We ran LDA on SnPtSSe3 (C2/m) and found that its calculated electronic band gap is 0.30 eV.

When pyrite-type PtAs$_{2}$ is calculated with HSE06, the calculated electronic band gap is 0.72 eV. Experiment gives it a band gap of 0.8 eV (polycrystal, thermal gap, approximate, sintered sample, from 700-1000 K data, resistivity vs temperature).

When the (010) surface of Sn$_{3}$SiGe$_{2}$C$_{6}$ (Cm) (15.3 Å film) is calculated with HSE06@PBE, the calculated electronic band gap is 1.20 eV.

We ran HSE06@PBE on chalcopyrite AgGaS$_{2}$ (I$\bar{4}$2d) and found that its calculated electronic band gap is 2.14 eV. As measured, it has a band gap of 2.62 eV (298 K).